Calculated properties

PBEsol on HSE06 geometries run on m-HfO2, In substituting for Hf next to a vacancy on the O sublattice, charge -2, spin 1/2, on the O site with 3 Hf at a mean 2.08 Å, about C1 symmetry, nucleus: O with 4 Hf at 2.13 to 2.26 Å, 2.2 Å from the atom with the most spin finished: ¹⁷O A_iso = -0.17 MHz, anisotropic part b of the ¹⁷O hyperfine interaction (A∥ = a_iso + 2b) = -5.57 MHz, nuclear quadrupole coupling constant of ¹⁷O = -0.31 MHz, spin density integrated over the atom's Voronoi cell = 0.071 electrons
DD-PBE0 on HSE06 geometries run on alpha-quartz SiO2, Al substituting for Si, charge +1, spin 1, about C2 symmetry, nucleus: O with 1 Si at 1.60 Å and 1 Al at 1.67 Å, 2.79 Å from the atom with the most spin, mean of 2 alike (remark: HSE06, which gave the structure, may spread the hole too far) finished: ¹⁷O A_iso = -3.39 MHz, anisotropic part b of the ¹⁷O hyperfine interaction (A∥ = a_iso + 2b) = -3.22 MHz, nuclear quadrupole coupling constant of ¹⁷O = -3.70 MHz, spin density integrated over the atom's Voronoi cell = 0.054 electrons
PBEsol on HSE06 geometries run on α-Al2O3 [R-3c], Si on Al's site next to a vacancy of Al, charge 0, spin 1, about C1 symmetry, nucleus: O with 4 Al at 1.85 to 2.08 Å, 2.3 Å from the atom with the most spin, mean of 2 alike finished: ¹⁷O A_iso = -11.3 MHz, anisotropic part b of the ¹⁷O hyperfine interaction (A∥ = a_iso + 2b) = -12.0 MHz, nuclear quadrupole coupling constant of ¹⁷O = 3.26 MHz, spin density integrated over the atom's Voronoi cell = 0.147 electrons